Q: What does r2SCAN give for an O atom (bonded to 1 In and 2 Ga at 1.85 to 2.23 Å) in amorphous InGaZnO4 of low density (4.75 g/cm³) (defect-free, quenched sample 7) (remark: such values missed their lab check; a learned potential made the glass)?
A: The C_Q(¹⁷O) is 4.97 MHz and the quadrupole asymmetry parameter η is 0.57.